First-principles data

formula; space group; case; method; remark; result
CrCdO6I; P-31m, #162; -; PBEsol; doubtful; "electronic density of states near the Fermi level (within about 0.4 eV) 0.432 states/eV per atom; electron spin polarization in an energy window around EF 50.61 %"
KCu4S3; P4/mmm; +2% biaxial strain in the (001) plane; LDA; -; electronic density of states near the Fermi level (within about 0.2 eV) 0.502 states/eV per atom
trizinc diantimonide (Zn3Sb2); C2/m, #12; ε_biax = +2.4% in the (010) plane; r2SCAN-L; doubtful: the average over energy may be far from the value at the Fermi level itself, and can even change the other way; electronic density of states near the Fermi level (within about 0.2 eV) 0.028 states/eV per atom
ZrCoSi; Pnma; -1.2% biaxial strain in the (010) plane; HSE06; -; computed bandgap 0.00 eV
ordered GaP0.2As0.8; R-3m, #166; -; WC; doubtful; electronic density of states near the Fermi level (within about 0.2 eV) 0.535 states/eV per atom
CuAg; Pmma, #51; -; PBEsol; -; "electronic density of states near the Fermi level (within about 0.2 eV) 0.336 states/eV per atom; shear modulus (VRH average) 29.32 GPa; modulus of elasticity (Hill average) 82.08 GPa; Voigt-Reuss-Hill Poisson ratio ν_VRH 0.400; aggregate compressional wave velocity VP 4.162 km/s; transverse sound velocity vt of the polycrystalline aggregate 1.703 km/s"
Ta2Ni7; C2/m, #12; -; SevenNet-l3i5 (machine-learned potential); -; lowest optical phonon frequency at Γ (imaginary shown as negative) -56.31 cm-1
YZn2Ga2; I4/mmm, #139; -; PET-OMat-S (machine-learned potential); -; volume per atom 18.6 Å3/atom
LuCoF5; C2/c, #15; -; HSE06; -; volume per atom 14.4 Å3/atom
Nb9AsO25; P4/n, #85; +3% uniaxial deformation along [110], cell otherwise fixed; HSE06; -; computed bandgap 3.66 eV
Ge5C; Fmmm; -; r2SCAN; -; E_form 0.58 eV atom⁻¹
La2Ir3NiP4; P-4m2, #115; -; HSE06; -; computed bandgap 0.00 eV